We ran r2SCAN on HSE06 geometries on the Sn_In-O_i associate in bixbyite In2O3 (Ia-3) (charge 0, spin 1/2, on the In site with 6 O at a mean 2.19 Å, about C1 symmetry, nucleus: In with 6 O at 2.11 to 2.22 Å, 2.11 Å from the atom with the most spin) (remark: this charge is never the stable one) and found that its CQ(¹¹⁵In) is 184 MHz and its site spin magnetisation (Voronoi-cell integration) is -0.005 electrons.